Ta2Pd5Ir5 (space group P2/c), superlattice, 2/2 stacking by r2SCAN meta-GGA → mass density 17.20 g/cm^3, average nearest-neighbour interatomic distance 2.699 Å, a-axis length 5.539 Å, lattice parameter b 7.749 Å, c 8.800 Å, ∠(a, c) of the conventional cell 108.5 °